Computed values

formula; space group; functional; V/N [Å³ per atom]
AgS; #62; GGA-PBE; 21.9